Relaxed structures from a DFT study of Zn on Ga's site at the Ga core of the 30° Shockley partial in GaP (F-43m)

They can include metastable forms and reference structures, such as a clean host or a free molecule. Learned potentials proposed many of the starting structures, and made any amorphous part.

The defect in the dipole's cell (Ga287P288Zn, charge -1), relaxed in r2SCAN:
576
Lattice="20.6184 -18.908 0.9328 19.5518 18.908 -0.8187 0 0 15.4207" pbc="T T T"
P 12.012 9.03 -0.342
Ga 27.626 9.836 -0.274
P 16.533 5.889 -0.176
Ga 25.439 6.684 -0.183
P 18.739 9.032 -0.157
P 25.414 9.036 -0.194
Ga 14.254 9.814 -0.228
P 14.278 12.185 -0.208
P 21.075 2.742 -0.059
Ga 16.593 3.528 -0.113
Ga 23.284 3.534 -0.076
P 23.226 5.89 -0.137
Ga 18.761 6.672 -0.141
Ga 20.966 9.818 -0.148
P 20.97 12.176 -0.118
Ga 16.52 12.965 -0.134
Ga 23.194 12.967 -0.14
P 16.574 15.328 -0.059
P 23.216 15.322 -0.07
Ga 14.616 0.377 0.038
Ga 18.814 16.13 -0.026
P 12.458 -0.45 0.079
Ga 21.205 0.385 0.053
Ga 12.495 -2.809 0.262
Ga 25.811 -2.761 0.251
P 28.163 -6.684 0.399
Ga 10.326 -6.06 0.448
P 30.416 -3.467 0.411
Ga 30.402 -5.856 0.492
P 10.349 -3.753 0.453
P 8.075 -6.735 0.575
Ga 5.878 -2.781 0.699
Ga 32.685 -2.704 0.809
P 5.915 -0.414 0.876
Ga 3.763 0.41 0.939
P 39.575 -0.407 1.046
Ga 37.386 0.401 1.088
P 32.845 -0.347 1.174
P 4.057 2.764 1.161
Ga 6.343 3.506 1.244
P 6.387 5.881 1.33
Ga 33.16 3.609 1.431
P 33.201 5.955 1.48
Ga 8.642 6.64 1.499
P 9.215 -0.62 1.625
P 10.988 2.678 1.616
P 30.944 2.897 1.615
Ga 28.749 6.752 1.627
P 28.744 9.087 1.64
Ga 10.892 9.843 1.561
Ga 13.212 3.511 1.727
P 13.162 5.879 1.656
P 26.556 5.909 1.739
Ga 15.396 6.668 1.736
P 15.384 9.033 1.711
Ga 24.303 9.823 1.743
P 17.733 2.746 1.84
Ga 26.605 3.55 1.8
P 19.888 5.89 1.795
Ga 22.109 6.676 1.791
P 22.082 9.033 1.777
Ga 17.619 9.816 1.767
P 17.633 12.179 1.795
P 24.301 12.176 1.77
Ga 19.865 12.968 1.818
P 28.872 -0.395 1.933
P 24.401 2.748 1.86
Ga 19.949 3.531 1.856
P 19.906 15.328 1.89
Ga 22.134 16.131 1.879
P 15.697 -0.406 1.999
P 22.312 -0.406 2.003
Ga 11.32 0.343 1.957
Ga 17.89 0.389 1.98
Ga 24.511 0.39 1.982
P 17.995 -16.141 2.107
Ga 20.224 -15.343 2.084
P 20.233 -3.546 2.118
Ga 15.791 -2.763 2.121
Ga 22.452 -2.764 2.124
P 20.292 -12.982 2.162
Ga 15.865 -12.176 2.218
Ga 22.527 -12.198 2.179
P 15.869 -9.823 2.247
P 22.547 -9.836 2.206
Ga 18.09 -9.042 2.205
P 18.069 -6.686 2.192
P 24.775 -6.696 2.229
Ga 13.626 -5.923 2.249
Ga 20.29 -5.905 2.178
P 13.596 -3.572 2.196
P 26.967 -3.545 2.215
Ga 30.928 0.634 2.226
Ga 24.786 -9.061 2.256
Ga 27.01 -5.909 2.298
Ga 9.213 -2.9 2.321
Ga 29.195 -2.72 2.259
P 29.278 -9.879 2.394
Ga 11.431 -9.09 2.361
P 11.431 -6.761 2.374
P 31.53 -6.679 2.449
Ga 6.968 -5.943 2.521
Ga 33.781 -5.919 2.642
P 6.979 -3.597 2.58
P 33.832 -3.552 2.715
Ga 7.229 0.33 2.744
Ga 36.099 -2.781 2.812
P 2.672 -0.408 2.841
Ga 0.496 0.404 2.888
P 36.32 -0.42 3.011
Ga 34.135 0.369 3.075
P 7.512 2.679 3.16
P 34.246 2.755 3.31
Ga 32.096 6.744 3.427
Ga 9.794 3.423 3.484
P 9.777 5.823 3.454
P 29.859 6.031 3.548
P 12.016 9.035 3.512
Ga 29.883 3.711 3.555
Ga 12.011 6.651 3.558
Ga 14.257 9.817 3.627
Ga 27.63 9.853 3.584
P 14.28 12.187 3.646
P 14.366 2.739 3.695
P 27.729 2.765 3.719
Ga 16.589 3.53 3.746
P 16.533 5.891 3.68
P 23.228 5.894 3.721
Ga 18.761 6.674 3.715
Ga 25.442 6.693 3.67
P 18.742 9.035 3.698
P 25.417 9.046 3.662
Ga 20.969 9.822 3.707
P 20.977 12.182 3.735
Ga 16.523 12.965 3.726
Ga 23.203 12.977 3.711
P 21.074 2.745 3.8
Ga 23.284 3.536 3.78
P 16.578 15.328 3.806
P 23.241 15.333 3.775
Ga 18.822 16.129 3.837
P 12.354 -0.42 3.946
P 18.993 -0.399 3.932
P 25.614 -0.405 3.935
Ga 14.541 0.382 3.89
Ga 21.199 0.388 3.921
Ga 27.804 0.384 3.876
P 21.324 -16.139 4.001
Ga 23.573 -15.346 4.024
Ga 19.108 -2.757 4.035
Ga 16.903 -15.343 4.053
P 16.964 -12.981 4.128
P 23.64 -12.983 4.106
Ga 19.188 -12.193 4.099
P 19.202 -9.832 4.128
Ga 21.43 -9.05 4.131
P 21.414 -6.69 4.114
Ga 16.95 -5.898 4.12
Ga 23.644 -5.912 4.141
P 23.589 -3.551 4.072
P 16.897 -3.542 4.063
Ga 12.457 -2.777 4.104
Ga 25.815 -2.759 4.109
Ga 25.892 -12.221 4.179
P 25.917 -9.846 4.194
Ga 14.758 -9.036 4.185
P 14.735 -6.686 4.179
P 28.17 -6.678 4.248
P 12.542 -9.823 4.282
Ga 28.161 -9.062 4.296
Ga 10.302 -5.948 4.285
Ga 30.41 -5.847 4.339
P 10.28 -3.613 4.274
P 30.437 -3.452 4.251
P 8.076 -6.714 4.429
Ga 5.912 -2.759 4.546
Ga 32.729 -2.745 4.647
P 6.024 -0.398 4.672
Ga 3.841 0.392 4.747
Ga 31.011 0.632 4.723
P 39.589 -0.409 4.929
P 33.06 -0.415 5.024
Ga 37.4 0.399 4.971
P 4.075 2.755 5.004
Ga 6.361 3.488 5.082
P 6.396 5.872 5.172
Ga 33.192 3.625 5.256
P 33.214 5.966 5.326
Ga 8.647 6.641 5.347
P 30.997 2.878 5.429
Ga 10.893 9.844 5.414
P 9.083 -0.549 5.545
P 10.979 2.685 5.483
P 13.161 5.883 5.513
Ga 28.753 6.761 5.495
P 28.743 9.1 5.504
Ga 13.198 3.513 5.588
Ga 26.606 3.558 5.629
P 26.559 5.917 5.594
Ga 15.396 6.67 5.591
Ga 22.106 6.678 5.646
P 15.387 9.035 5.567
P 22.082 9.035 5.633
Ga 17.622 9.818 5.622
Ga 24.302 9.827 5.598
P 24.3 12.179 5.625
P 17.724 2.747 5.698
P 24.406 2.751 5.715
Ga 19.943 3.531 5.713
P 19.885 5.89 5.652
P 17.641 12.181 5.651
Ga 19.875 12.972 5.673
P 19.928 15.333 5.746
Ga 22.164 16.136 5.73
P 29.085 -0.338 5.78
Ga 17.848 0.389 5.837
Ga 24.525 0.394 5.849
Ga 20.232 -15.343 5.941
P 15.638 -0.396 5.858
P 22.323 -0.403 5.866
Ga 11.166 0.332 5.851
P 18.002 -16.141 5.962
P 20.297 -12.981 6.018
Ga 22.532 -12.196 6.035
P 18.07 -6.681 6.047
Ga 20.292 -5.901 6.034
P 20.236 -3.543 5.974
Ga 15.76 -2.753 5.978
Ga 22.457 -2.761 5.981
Ga 15.877 -12.168 6.069
P 15.874 -9.816 6.101
P 22.554 -9.832 6.06
Ga 24.793 -9.054 6.107
Ga 18.095 -9.037 6.059
P 24.788 -6.686 6.081
Ga 13.605 -5.896 6.105
Ga 27.027 -5.896 6.149
P 13.555 -3.543 6.052
P 26.999 -3.524 6.063
Ga 29.232 -2.686 6.099
P 29.28 -9.878 6.246
Ga 11.414 -9.031 6.215
P 11.391 -6.683 6.228
Ga 9.167 -2.754 6.207
P 31.531 -6.677 6.302
Ga 6.964 -5.932 6.376
P 6.977 -3.596 6.436
Ga 33.785 -5.931 6.503
P 33.838 -3.564 6.58
Ga 7.263 0.358 6.634
Ga 36.1 -2.779 6.677
P 2.754 -0.403 6.687
Ga 0.559 0.4 6.745
P 36.307 -0.413 6.895
Ga 34.134 0.433 6.938
P 7.49 2.712 7.031
P 34.257 2.789 7.16
Ga 9.772 3.443 7.333
P 9.773 5.837 7.311
Ga 32.099 6.748 7.267
Ga 29.886 3.633 7.362
P 29.88 5.975 7.392
Ga 12.01 6.654 7.415
P 12.016 9.038 7.368
Ga 27.628 9.866 7.444
P 16.529 5.891 7.537
Ga 25.44 6.694 7.525
P 25.417 9.049 7.518
Ga 14.259 9.815 7.484
P 14.285 12.184 7.506
P 14.354 2.74 7.554
P 27.721 2.785 7.569
Ga 16.579 3.528 7.604
Ga 23.284 3.539 7.632
P 23.227 5.897 7.575
Ga 18.758 6.674 7.571
P 18.741 9.035 7.555
Ga 20.969 9.824 7.564
P 20.981 12.184 7.594
Ga 16.528 12.966 7.581
Ga 23.208 12.979 7.57
P 23.25 15.337 7.64
Ga 27.902 0.436 7.674
P 21.073 2.745 7.653
P 16.588 15.329 7.661
Ga 18.835 16.129 7.69
P 12.281 -0.41 7.83
P 18.982 -0.399 7.775
P 25.7 -0.395 7.775
Ga 14.485 0.383 7.771
Ga 21.191 0.388 7.77
P 21.34 -16.14 7.854
Ga 23.588 -15.353 7.87
Ga 16.926 -15.334 7.91
P 16.886 -3.54 7.91
P 23.609 -3.542 7.924
Ga 19.1 -2.756 7.885
P 16.971 -12.974 7.981
P 23.648 -12.987 7.957
Ga 19.197 -12.189 7.953
Ga 25.897 -12.22 8.021
P 19.209 -9.828 7.981
P 25.919 -9.845 8.043
Ga 14.754 -9.032 8.034
Ga 21.437 -9.046 7.984
P 14.726 -6.68 8.025
P 21.423 -6.684 7.966
Ga 16.943 -5.896 7.97
Ga 23.654 -5.905 7.993
Ga 12.423 -2.759 7.979
Ga 25.841 -2.755 7.958
P 12.533 -9.813 8.119
Ga 28.162 -9.064 8.149
P 28.169 -6.68 8.104
P 30.423 -3.465 8.107
Ga 10.269 -5.875 8.168
Ga 30.408 -5.862 8.197
P 10.221 -3.523 8.173
P 8.066 -6.701 8.291
Ga 5.929 -2.772 8.405
Ga 32.698 -2.776 8.496
P 6.096 -0.411 8.546
Ga 3.899 0.395 8.621
P 32.965 -0.406 8.821
P 39.617 -0.409 8.775
Ga 37.427 0.403 8.825
P 4.079 2.762 8.863
Ga 6.346 3.531 8.937
P 6.39 5.901 9.03
Ga 33.219 3.634 9.118
P 33.211 5.971 9.173
Ga 8.646 6.648 9.206
Ga 30.986 0.642 9.255
P 10.951 2.683 9.333
P 30.989 2.925 9.318
Ga 28.76 6.742 9.333
P 28.746 9.085 9.347
Ga 10.893 9.844 9.272
Ga 13.183 3.501 9.446
P 13.154 5.875 9.371
P 26.561 5.914 9.445
Ga 15.389 6.665 9.449
P 15.383 9.033 9.426
Ga 26.603 3.558 9.499
P 19.884 5.89 9.506
Ga 22.105 6.678 9.501
P 22.081 9.035 9.488
Ga 17.619 9.817 9.479
Ga 24.302 9.827 9.455
P 17.638 12.182 9.509
P 24.301 12.18 9.486
Ga 19.873 12.972 9.529
P 17.722 2.745 9.551
P 24.407 2.749 9.564
Ga 19.941 3.531 9.566
P 19.926 15.334 9.606
Ga 22.163 16.138 9.59
P 15.641 -0.401 9.705
P 22.342 -0.402 9.699
P 28.991 -0.384 9.705
Ga 17.847 0.387 9.682
Ga 24.553 0.392 9.682
P 18.012 -16.138 9.821
Ga 20.243 -15.344 9.795
P 20.24 -3.542 9.819
Ga 15.756 -2.756 9.829
Ga 22.462 -2.761 9.829
Ga 11.11 0.336 9.751
P 20.302 -12.982 9.872
Ga 15.88 -12.168 9.922
Ga 22.537 -12.198 9.887
P 15.874 -9.817 9.948
P 22.556 -9.834 9.914
Ga 18.096 -9.037 9.91
P 18.072 -6.682 9.893
P 24.788 -6.689 9.936
Ga 20.295 -5.9 9.883
P 13.55 -3.548 9.904
P 26.996 -3.531 9.926
Ga 24.794 -9.057 9.961
Ga 13.604 -5.899 9.958
Ga 27.025 -5.904 10.008
Ga 29.244 -2.748 9.991
P 29.28 -9.874 10.104
Ga 11.413 -9.034 10.058
P 11.389 -6.686 10.072
P 31.529 -6.678 10.162
Ga 6.966 -5.931 10.244
Ga 9.172 -2.752 10.188
P 6.979 -3.592 10.313
Ga 33.781 -5.928 10.355
P 33.828 -3.559 10.431
Ga 36.091 -2.779 10.522
P 2.762 -0.4 10.543
Ga 7.198 0.378 10.518
Ga 0.558 0.398 10.602
P 36.275 -0.409 10.714
P 9.259 -0.532 10.815
Ga 34.099 0.435 10.811
P 7.455 2.732 10.879
P 34.247 2.795 11.029
Ga 32.101 6.738 11.123
Ga 9.746 3.428 11.186
P 9.766 5.828 11.17
P 29.872 5.99 11.246
P 12.012 9.033 11.225
Ga 29.861 3.659 11.297
Ga 12.004 6.647 11.272
Ga 14.253 9.818 11.341
Ga 27.631 9.843 11.295
P 14.356 2.723 11.408
P 27.706 2.774 11.433
P 16.528 5.886 11.392
P 23.227 5.893 11.427
Ga 18.756 6.671 11.426
Ga 25.44 6.691 11.379
P 18.739 9.032 11.409
P 25.416 9.042 11.371
Ga 20.967 9.821 11.419
P 14.275 12.191 11.364
P 20.977 12.18 11.449
Ga 16.518 12.97 11.435
Ga 23.203 12.975 11.427
P 21.074 2.743 11.502
Ga 16.578 3.524 11.458
Ga 23.283 3.536 11.484
P 16.569 15.335 11.516
P 23.24 15.333 11.502
Ga 18.816 16.132 11.542
P 19 -0.402 11.611
P 25.661 -0.404 11.634
Ga 14.536 0.364 11.643
Ga 21.205 0.386 11.605
Ga 27.851 0.424 11.638
P 21.337 -16.141 11.714
Ga 23.584 -15.353 11.729
Ga 19.108 -2.758 11.732
P 12.346 -0.421 11.706
Ga 16.92 -15.334 11.766
P 16.968 -12.974 11.836
P 23.645 -12.988 11.815
Ga 19.194 -12.19 11.806
P 19.205 -9.83 11.834
Ga 21.435 -9.049 11.838
P 21.418 -6.688 11.819
Ga 16.95 -5.901 11.819
Ga 23.649 -5.911 11.849
P 16.897 -3.547 11.753
P 23.599 -3.548 11.777
Ga 12.446 -2.772 11.848
Ga 25.828 -2.763 11.821
Ga 25.891 -12.213 11.883
P 25.915 -9.842 11.903
Ga 14.758 -9.041 11.884
P 14.735 -6.692 11.869
P 12.54 -9.83 11.956
Ga 28.159 -9.064 12.007
P 28.166 -6.682 11.964
Ga 10.3 -5.952 12.049
P 30.43 -3.471 11.988
P 8.075 -6.724 12.147
Ga 30.406 -5.862 12.059
P 10.268 -3.621 12.076
Ga 5.914 -2.769 12.268
Ga 32.712 -2.738 12.357
P 6.035 -0.403 12.43
Ga 3.852 0.398 12.508
P 39.57 -0.405 12.617
P 32.928 -0.395 12.658
Ga 37.365 0.399 12.679
P 4.066 2.763 12.727
Ga 6.334 3.533 12.796
P 6.385 5.9 12.892
Ga 33.175 3.644 12.988
P 33.212 5.979 13.033
Ga 8.641 6.647 13.062
Ga 10.891 9.844 13.128
Zn 30.957 0.633 13.156
P 10.932 2.648 13.191
P 30.981 2.91 13.178
P 13.146 5.857 13.225
Ga 28.757 6.734 13.201
P 28.748 9.072 13.204
Ga 13.179 3.477 13.297
P 26.555 5.912 13.301
Ga 15.384 6.656 13.302
P 15.378 9.025 13.278
P 22.079 9.03 13.342
Ga 17.614 9.812 13.332
Ga 24.299 9.816 13.309
P 24.293 12.167 13.341
P 17.734 2.744 13.402
P 24.395 2.745 13.419
Ga 19.949 3.53 13.419
Ga 26.589 3.559 13.363
P 19.887 5.889 13.36
Ga 22.107 6.674 13.355
P 17.632 12.176 13.359
Ga 19.865 12.967 13.382
Ga 22.14 16.134 13.443
Ga 17.901 0.388 13.533
Ga 24.514 0.387 13.538
P 19.91 15.328 13.455
P 15.716 -0.412 13.55
P 22.314 -0.408 13.552
P 28.975 -0.391 13.574
Ga 11.149 0.306 13.636
P 17.995 -16.142 13.679
Ga 20.229 -15.346 13.651
P 20.292 -12.984 13.728
Ga 22.529 -12.201 13.742
P 18.071 -6.683 13.749
Ga 20.292 -5.903 13.739
P 13.594 -3.577 13.749
P 20.235 -3.546 13.674
Ga 15.79 -2.768 13.682
Ga 22.455 -2.765 13.684
Ga 15.877 -12.165 13.779
P 15.874 -9.816 13.804
P 22.548 -9.837 13.77
Ga 24.786 -9.063 13.821
Ga 18.095 -9.038 13.766
P 24.776 -6.697 13.794
Ga 13.628 -5.928 13.811
P 26.975 -3.548 13.784
Ga 29.206 -2.725 13.842
Ga 11.433 -9.099 13.912
P 11.434 -6.772 13.92
Ga 27.012 -5.912 13.866
P 29.277 -9.875 13.961
P 31.526 -6.68 14.02
Ga 6.959 -5.959 14.092
Ga 9.18 -2.903 14.065
Ga 33.773 -5.913 14.217
P 6.955 -3.619 14.17
P 33.811 -3.542 14.303
Ga 36.074 -2.769 14.383
P 2.7 -0.404 14.396
Ga 0.516 0.402 14.443
Ga 7.065 0.378 14.42
P 36.22 -0.4 14.589
Ga 34.009 0.423 14.662
P 7.456 2.717 14.735
P 9.155 -0.616 14.751
P 34.225 2.787 14.883
Ga 9.759 3.429 15.047
P 9.765 5.825 15.024
Ga 32.095 6.723 14.991
Ga 29.867 3.639 15.117
P 29.865 5.979 15.115
Ga 12.005 6.645 15.124
P 14.373 2.728 15.258
P 27.698 2.773 15.282
Ga 27.797 0.414 15.418
P 19.005 -0.402 15.484
P 25.613 -0.406 15.486
P 21.326 -16.14 15.568
Ga 16.897 -15.34 15.623
Ga 23.573 -15.347 15.588
P 16.906 -3.551 15.619
P 23.586 -3.552 15.635
Ga 19.114 -2.76 15.594
P 16.959 -12.978 15.694
P 23.639 -12.984 15.671
Ga 19.185 -12.193 15.664
Ga 25.889 -12.22 15.746
P 19.199 -9.832 15.692
Ga 21.429 -9.052 15.695
Ga 14.758 -9.049 15.746
P 14.742 -6.698 15.736
P 21.411 -6.691 15.677
Ga 16.955 -5.906 15.681
Ga 23.641 -5.914 15.706
P 12.544 -9.846 15.832
P 25.913 -9.847 15.762
Ga 28.157 -9.065 15.864
